HfO$_{2}$/SiO$_{2}$ bilayer on (110) silicon, O atom (bonded to 1 H at 0.97 Å and 2 Hf at 2.15 to 2.26 Å; bonded to the added H; 4.7 Å into the amorphous HfO2 from the SiO2/HfO2 interface nearest the channel's lower face) at interstitial H (charge +1; 5.2 Å into the amorphous HfO2 from the SiO2/HfO2 interface nearest the channel's lower face) in a stack | r2SCAN ΔSCF on HSE06 geometries (remark: atoms' shifts narrowly missed their lab check; one small model of the interface; includes a wider rearrangement of the stack; includes this model's interface dipole) | O 1s XPS peak shift on the binding-energy scale, measured from the mean position inside the defect-free amorphous SiO$_{2}$ covering the top of the channel -0.20 eV
Al4Sb3As [P-43m], Bi on Al's site, an ordered alloy | HSE | emission bandwidth at 300 K for electron capture by a center of charge +1 0.18 eV
Si$_{3}$H$_{8}$* → SiH$_{3}$SiH$_{2}$SiH$_{2}$* + H* over Si-terminated tetragonal WSi$_{2}$(112) in the presence of 4.8 CH$_{3}$ per nm², in-plane cell area 1.24 nm² | rev-vdW-DF2 (remark: this method missed its lab check on clean surfaces' barriers) | activation energy (E$_{a}$) relative to the adsorbed reactant state 0.81 eV | reverse E$_{a}$ relative to isolated adsorbed products 0.82 eV | transition-state level on the energy profile, with the gas-phase reactant as zero 0.44 eV | TS energy shift, covered minus clean surface, gas-referenced 0.72 eV
the reaction AlI3* → AlI2* + I* on Al/Rh-terminated RhAl(110) precovered with 11.9 F per nm², 1.01 nm² cell | harmonic transition-state theory on rev-vdW-DF2 (remark: this method missed its lab check on clean surfaces' barriers; the surface itself rearranges; the layer rearranges into a lower form than its reference; an adsorbed state may be short-lived; it may split as it lands; the layer has a lower arrangement that the search missed; the saddle has no imaginary mode on a rigid slab; counts from the reactant's rearranged layer; may include a further rebuilding of the surface; may be too fast, as any rise to the separated fragments isn't counted) | log10 of the forward rate constant in s⁻¹ at 200 °C 11.6 | log10 of the forward rate constant in s⁻¹ at 300 °C 11.8 | log10 of the forward rate constant in s⁻¹ at 400 °C 11.9
amorphous In-Zn mixed oxide with a molar In-to-Zn ratio of 1:3, Zn atom (bonded to 4 O; 3.00 Å from the defect) at an O vacancy with one H 3.4 Å away (charge -1; as H on metal; the missing O was bonded to 3 In and 1 Zn; the metals nearest to the vacant site are In at 1.7 Å, Zn at 2.0 Å, Zn at 2.2 Å, Zn at 2.7 Å and Zn at 3.0 Å) | r²SCAN (remark: such values missed their lab check; a learned potential made the glass; it may ionize in a larger cell; metals trap two of the electrons, and in HSE06 such forms are almost never as stable as charge +1) | ⁶⁷Zn quadrupole coupling C_Q (eQV_zz/h) -20.4 MHz | η (EFG) 0.69
α-aluminium oxide [R-3c, no. 167], complex of Mg replacing Al and C replacing O (Mg$_{\mathrm{Al}}$–C$_{\mathrm{O}}$), charge -1, spin 1, about C1 symmetry, nucleus: Al with 5 O at 1.87 to 2.01 Å and 1 C at 1.90 Å, 1.9 Å from the atom with the most spin | r2SCAN on HSE06 geometries (remark: the isotropic part lacks core polarization) | a$_{iso}$(²⁷Al) -31.7 MHz | b(²⁷Al) = (A$_{∥}$ − A$_{iso}$)/2 1.17 MHz
reaction Ru(chd)(CO)3* → Ru(chd)(CO)2* + CO* on Ru(10-15) precovered with 5.9 O per nm², 1.69 nm² cell, chd: 1,3-cyclohexadiene | harmonic transition-state theory on RPBE//rev-vdW-DF2 (remark: the layer rearranges into a higher form than its reference, and a lower one may exist; the search may have missed a lower arrangement of the layer; may be too fast, as any rise to the separated fragments isn't counted) | log10 of the reactive sticking probability at 300 °C, assuming no blocking by the layer -9.9
Ga vacancy near the SiO$_{2}$/GaN(1-100) interface, in GaN, 1.5 Å from interface 2, bonded to 4 N atoms | HSE (remark: one site in one model; a metastable level; the defect moves or rebonds away from this site; this method missed its lab check) | vertical CTL from q = +3 to q = +2 with respect to the GaN VBM 1.71 eV | Franck-Condon shift in the final state of the +3 → +2 charge transition 0.89 eV | vertical CTL from q = +2 to q = +3 with respect to the GaN VBM -0.07 eV | Franck-Condon shift in the final state of the +2 → +3 charge transition 0.88 eV | mass-weighted structural difference between the equilibrium geometries in charge states +3 and +2 4.3 amu^½ Å
alpha-quartz silicon dioxide [P3$_{2}$21, no. 154], complex of interstitial H and S replacing O (H$_{\mathrm{i}}$–S$_{\mathrm{O}}$), spin magnetic moments of 1 and 0 μB in charge states 0 and -1, respectively, metastable in charge state 0 | DD-r2SCAN (remark: one charge is never the lowest (negative U); such values missed their lab check) | E$_{rel}$ (q = 0, from the q = -1 geometry) 1.49 eV | E$_{rel}$ (q = -1, from the q = 0 geometry) 1.30 eV
an O vacancy with added H near the interface of monoclinic HfO2(001) on amorphous SiO2, 0.8 Å into the monoclinic HfO2 from interface 2 | HISS (remark: one site in one model; a metastable level in HSE06; the passivant doesn't stay bonded at the defect; includes a wider rearrangement of the stack; its depth differs with its charge; the same calculation in HSE06 missed its lab check) | (+3/+2) charge transition level above the VBM of monoclinic HfO$_{2}$ 4.43 eV
amorphous multicomponent oxide with In, Ga and Zn cations in a mole ratio of 1:2:1, O atom (bonded to 2 In and 1 Ga; 3.82 Å from the defect) at interstitial H (charge -1; as a hydroxyl; nearest metals In at 2.7 Å, In at 2.9 Å, Ga at 3.1 Å, Ga at 3.2 Å and In at 3.2 Å) | r²SCAN (remark: not checked against measurements; a learned potential made the glass; metals trap two of the electrons, and in HSE06 such forms are almost never as stable as charge +1; includes a lasting rearrangement of the glass; without the cell's charged background, about 0.2 eV higher per unit of positive charge; with the core hole its sign may differ) | initial-state contribution to the O 1s binding energy shift from the average over O atoms in the defect-free film 0.18 eV | initial-state O 1s core-level binding energy shift relative to the same atom in the defect-free structure -0.29 eV
bixbyite indium sesquioxide [Ia-3, no. 206], complex of Zn replacing In and N replacing O (Zn$_{\mathrm{In}}$–N$_{\mathrm{O}}$), lowest-energy configuration for each charge state | HSE (remark: the supercell may bias an open shell's anisotropy; not checked against measurements) | minimum principal component of the elastic dipole tensor, charge state +3, Fermi level at the valence band maximum (positive for expansion) 7.9 eV | median eigenvalue of P$_{ij}$ for q = +3 and E$_{F}$ = E$_{v}$ (positive = lattice expansion) 11.0 eV | maximum principal elastic dipole, charge +3, E$_{F}$ − E$_{VBM}$ = 0 (positive for expansion) 17.2 eV
the reaction SiH4* → SiH3* + H* on Ru/Si-terminated CsCl-type RuSi(110) precovered with 14.4 Si per nm², 0.97 nm² cell | optB88-vdW//rev-vdW-DF2 (remark: not checked against measurements; the surface itself rearranges) | surface reaction energy ΔE, each adsorbate in its own cell -0.56 eV
Ir [Fm-3m], F-O pair (F off-centre on a vacant Ir site and O off-centre on a vacant Ir site), 108-site supercell, 2.56 Å apart, on lattice sites 2.72 Å apart, sharing no host neighbours, F beside 2 Ir, O beside 3 Ir | r²SCAN | V$_{rel}$(pair) − ΣV_rel(isolated defects) 0.6 Å³ | maximum displacement d$_{max}$ of the host atoms 0.12 Å | F Bader charge -0.62 e | minimum F-Ir distance 2.11 Å | F off-site displacement 1.36 Å | O Bader charge -0.78 e
interstitial H near the interface of Si3N4 on GaN(1-100), 1.3 Å into the amorphous Si3N4 from interface 2, bonded to 1 N at charge +1, bonded to 1 Si at charge -1 | r²SCAN (remark: one site in one model; shallow levels aren't counted; its depth differs with its charge) | stable charge from the valence band maximum to the conduction band minimum of GaN 1 e
an O vacancy in amorphous In-Y oxide (In:Y = 5:1) | HISS (remark: a learned potential made the glass; not checked against measurements) | σ$_{sites}$ of the minimum single-hop vacancy hopping barrier, q = +2 0.41 eV
vitreous ZnSnO$_{3}$, reaction Sn-O + H2 → Sn-H + H-O of one molecule with one Sn-O bond, one 1.96 Å bond, chosen for its low-lying saddle point, between the attacked Sn (bonded to 5 O) and the leaving O (bonded to 2 Zn and 1 Sn, at 104° and 124° to the bond) | r2SCAN on r2SCAN+rVV10 geometries (remark: barely checked against measurements; a learned potential made the glass; probably about 0.2 eV too low, to judge by coupled cluster on molecules; the search is unsure in glasses with a metal; reducing the cations instead may be far more favourable; the attacked bond doesn't fully break; the energy may include a settling of the glass; a higher saddle may lie on the way) | energy of the transition state with respect to the separated reactants (free molecule and glass) 1.27 eV
O vacancy near the interface of amorphous SiO$_{2}$ on monolayer MoS$_{2}$, 8.0 Å into the amorphous SiO2 from interface 1, total charge 0, reaction: Si-Si + H2O → Si-OH + H-Si | HISS + transition-state theory with a kT/h prefactor (remark: one path at one site in one model; may include a change elsewhere in the stack; not checked against measurements) | log10 k$_{f}$ (k$_{f}$ in s⁻¹, ZPE-corrected) at 125 °C 1.0 | log10 k$_{f}$ (k$_{f}$ in s⁻¹, ZPE-corrected) at 400 °C 6.1 | log10 k_−1 (k_−1 in s⁻¹, reverse step, ZPE-corrected) at 125 °C -29.3 | log10 k_−1 (k_−1 in s⁻¹, reverse step, ZPE-corrected) at 400 °C -11.8
one Mn adatom at the triangular-microfaceted B step of the Hf(0001) surface | RPBE (remark: the same calculation in r2SCAN+rVV10 missed its lab check on metal adatoms; functionals disagree on its spin) | E$_{ad}$ at the lower side of the step edge (isolated-atom reference, negative = stable) -3.139 eV
a Ga dangling bond (backed by three N) near the interface of Al2SiO5 on GaN(0001), 0.9 Å into the GaN from interface 1, the Ga face, (0001), of GaN against Al2SiO5, total charge 0, reaction: among the atoms of Ga• + H2, a step that breaks H-H and forms Ga-H | r2SCAN+rVV10 (remark: one path at one site in one model; a more direct path may be much lower; the end was held apart, and is no minimum; not checked against measurements) | reverse activation energy 0.18 eV
rutile GeO2 [P42/mnm], Mn on Ge's site, net spin 3 μB at charge 0 and 4 μB at charge -1 | r²SCAN (remark: this method missed its lab check) | (0/-) thermodynamic transition level above the valence band edge 2.20 eV | (0/-) thermodynamic transition level below the conduction band edge 0.30 eV
nitrogen substituting for oxygen near the interface of amorphous Al$_{2}$O$_{3}$ on amorphous In$_{3}$GaZn$_{2}$O$_{8}$, 6.9 Å into the amorphous In3GaZn2O8 from interface 1, at a site bonded to 1 Ga + 1 In + 2 Zn, Fermi level at the VBM of amorphous In3GaZn2O8, against N2 molecules and O2 molecules | HSE (remark: one site in one model; includes a wider rearrangement of the stack; not converged with the cell's size; not checked against measurements) | ΔE$_{f}$, charge state +5 -4.45 eV | ΔE$_{f}$, charge state +3 -1.23 eV | ΔE$_{f}$, charge state +2 0.62 eV | ΔE$_{f}$, charge state +1 2.56 eV
clean Si(111)-(2×2) adatom surface, band of the Si-H stretch of SiH bonded to three Si (one mode per cell) at the reacting site after the step AsH3(g) → AsH2* + H* (at an adatom and the nearest rest atom (bare Si and bare Si)), in-plane cell area of 1.5 nm² | rev-vdW-DF2 (remark: the product may have lower forms) | ν̃_harm 2073 cm^-1
zincite (zinc(II) oxide), vanadium replacing Zn, defect charge +1, spin moment 2 μ$_{B}$, concentration 1·10²⁰ cm⁻³, neglecting scattering by free electrons and holes | r2SCAN + T-matrix and Boltzmann transport (remark: this method missed its lab check on dopants that give free carriers; leaves out scattering by the defect's spin or reorientation; the longest shear waves are probably too slow) | average inverse relaxation time for phonon-defect scattering at 0.5 THz (mass term only) 0.00060 ns⁻¹ | average inverse relaxation time for phonon-defect scattering at 1 THz (mass term only) 0.0089 ns⁻¹